First-principles data

formula, space group, system, method, "largest eigenvalue of κ_lat (r2SCAN, phonon BTE, T = 50 K) [W/m-K]", "directionally averaged lattice thermal conductivity κ_l at 50 K for a monoisotopic composition (Peierls–Boltzmann equation, r2SCAN) [W/m-K]", four-phonon (4ph) share of scattering among the phonons responsible for heat transport at 50 K from the Peierls–Boltzmann equation in r2SCAN [%], "mean free path above which phonons carry half of the heat at 50 K (Boltzmann transport, r²SCAN) [nm]", "lattice contribution to the thermal conductivity along a at 50 K (Boltzmann transport, r2SCAN functional) [W/m-K]", "lattice thermal conductivity along the b axis at 50 K (BTE, r2SCAN) [W/m-K]"
BaHgS2, Pmc2_1, temperature: 50, r2SCAN, 11.11, 8.49, 2.7, 233.1, 11.11, 5.59